NaB2F7 (space group C2/c)
functional: r2SCAN
B<sub>0</sub>: 11 GPa